First-principles data

Task: estimate the rev-vdW-DF2 result for solid Cu(C9H27Si4)(C5H8N2) (C9H27Si4 has SMILES C[Si](C)(C)[Si-]([Si](C)(C)C)[Si](C)(C)C, C5H8N2 has SMILES Cn1[c-][n+](C)cc1) (C2/c phase, molecular solid, 4 formula units in each primitive cell).
Answer: average length of the Cu–C bonds 1.916 Å, average length of the Cu–Si bonds 2.265 Å, nearest C–H distance between neighboring molecules 2.74 Å, nearest N–H distance between neighboring molecules 2.63 Å, shortest intermolecular hydrogen–hydrogen contact distance 2.27 Å and nearest Cu–C distance between neighboring molecules 3.73 Å